Task: estimate the HSE06 result for Al₇Pt (space group No. 2).
Answer: density of states within about 0.2 eV of the Fermi level 0.282 states/eV per atom

Q: What does MS2 give for BaMg₂Zn₂ (space group No. 139)?
A: The density of states within about 0.2 eV of the Fermi level is 0.761 states/eV per atom.

Q: What does PBEsol give for In₅PdSc (space group No. 123)?
A: The density of states within about 0.2 eV of the Fermi level is 0.398 states/eV per atom, the shear modulus (Hill average) is 28.09 GPa, the Young's modulus (Hill average) is 74.90 GPa, the elastic constant C11 is 125.9 GPa, the elastic constant C12 is 36.80 GPa and the elastic constant C13 is 57.15 GPa.

Q: What does r2SCAN give for ordered SnSi₁.₅Ge₀.₅C₂ (space group No. 156) (+1% strain applied along the [112̄0] axis)?
A: The density of states within about 0.2 eV of the Fermi level is 0.088 states/eV per atom, the energy relative to the unstrained cell is 1.102 meV/atom and the uniaxial stress, positive in tension is 2.296 GPa.

Task: estimate the r2SCAN+SOC result for Ag₂Au₂Se₄Th (space group No. 12).
Answer: density of states within about 0.2 eV of the Fermi level 0.077 states/eV per atom

Task: estimate the HSE06 result for PdTi₄ (space group No. 139).
Answer: density of states within about 0.2 eV of the Fermi level 0.863 states/eV per atom

Task: estimate the PBEsol result for In₂Sr₃Zn (space group No. 123) (at the lattice parameters of Sr₃MgIn₂).
Answer: density of states within about 0.2 eV of the Fermi level 0.663 states/eV per atom, Drude plasma energy (mean over directions) 4.657 eV, Drude plasma energy (in the basal plane) 4.711 eV, Drude plasma energy (along c) 4.549 eV, resistivity times mean free path, ρλ (mean over directions) 15.42 10⁻¹⁶ Ω m² and resistivity times mean free path, ρλ (in the basal plane) 14.98 10⁻¹⁶ Ω m²

Task: estimate the LDA result for TeZn (space group No. 194).
Answer: density of states within about 0.2 eV of the Fermi level 0.282 states/eV per atom and mean Fermi velocity 5.841 10⁵ m/s

Task: estimate the HSE06 result for TiZr (space group P21/m) (on the lattice of TiTa) (remark: doubtful: a control may not isolate what it is meant to, or may not be quite as described).
Answer: density of states within about 0.2 eV of the Fermi level 0.904 states/eV per atom

Q: What does r2SCAN+D3(BJ) give for F₆NO₂Pt (space group No. 65) (under an applied pressure of 6 GPa)?
A: The density of states within about 0.2 eV of the Fermi level is 0.507 states/eV per atom, the spin polarisation near the Fermi level is -92.78 % and the largest spin moment on one atom is 0.406 μB.

Task: estimate the v2-sregTM result for ordered Ga₀.₄Al₀.₆P₀.₆Sb₀.₄ (space group No. 160) (at the lattice parameters of Ga₂Al₃P₃As₂).
Answer: density of states within about 0.2 eV of the Fermi level 0.048 states/eV per atom

Q: What does HISS give for EuGe₆Pt₂Sr (space group No. 38)?
A: The density of states within about 0.2 eV of the Fermi level is 0.270 states/eV per atom, the spin polarisation near the Fermi level is -1.49 % and the largest spin moment on one atom is 6.973 μB.

Task: estimate the r2SCAN+SOC result for GeMn₂Rh (space group No. 123).
Answer: density of states within about 0.2 eV of the Fermi level 0.476 states/eV per atom, largest spin moment on one atom 3.758 μB and largest orbital moment on one atom, in size 0.007 μB

Q: What does PBEsol give for NiPt₂W (space group No. 119)?
A: The density of states within about 0.2 eV of the Fermi level is 0.661 states/eV per atom, the mean Fermi velocity is 3.949 10⁵ m/s, the shear modulus (Hill average) is 115.8 GPa, the Young's modulus (Hill average) is 308.0 GPa, the elastic constant C11 is 402.8 GPa and the elastic constant C12 is 273.4 GPa.

Q: What does HSE06 give for ordered Sn₀.₂Ge₀.₈ (space group No. 160)?
A: The density of states within about 0.2 eV of the Fermi level is 0.020 states/eV per atom.

Task: estimate the HISS result for HfZn (space group No. 129).
Answer: density of states within about 0.2 eV of the Fermi level 0.422 states/eV per atom and mean Fermi velocity 5.241 10⁵ m/s